DFT results

| Crystal | Symmetry | System | experimental value | Method | Remark | Computed E_g [eV] |
|---|---|---|---|---|---|---|
| In₂Ga₂S₃Se | R3m | - | - | r2SCAN+D3(BJ) | - | 1.27 |
| ZrTiV₃Ir | R3m | - | - | DFT-HSE06 | - | 0.00 |
| Mg₂Sn₂P₃As | C2 | - | - | DFT-r2SCAN | - | 1.55 |
| Ca₂SrAl₂As₄ | C2/m | - | - | DFT-HSE06 | doubtful | 0.55 |
| UCo₂Ni₂In | Imm2 | - | - | DFT-HSE06 | - | 0.00 |
| Ta₄V₆PbSi | P3̄m1 | cell parameters taken from Ta₄V₆GeSi | - | DFT-r2SCAN | - | 0.00 |
| Cu₃AgAl₃ | P1 | P1 site ordering, fraction of unlike pairs = 50% | - | AM05 | - | 0.00 |
| SrBi₂O₆ | P3̄1m | uniaxial strain ε = +3% along [112̄0] | unstrained SrBi2O6 (P-31m): optical gap = 1.93 eV (diffuse reflectance) | mBJ | - | 2.39 |
| Pd₂Pb | P6₃/mmc | (0001)-plane biaxial strain: +1% | - | DFT-PBEsol | - | 0.00 |
| HfZrTi₂Se₈ | - | 2D slab | - | DFT-HSE06 | - | 0.62 |
| Fe₂InSi | P4/mmm | - | - | r2SCAN-L | - | 0.00 |
| La₂Ni₂SnSiAs₂ | P4mm | (001)-plane biaxial strain: -1% | - | DFT-PBEsol | - | 0.00 |